Computed values

We ran SCAN+rVV10 on tetragonal ZrY2LaO (#123) and found that its N(E) within ~0.2 eV of E_F is 0.978 states/eV per atom. We ran HSE06 on rhombohedral GaV2C (#160) and found that its N(E) within ~0.2 eV of E_F is 0.423 states/eV per atom and its mean magnitude of the group velocity on the Fermi surface is 4.140 10⁵ m/s.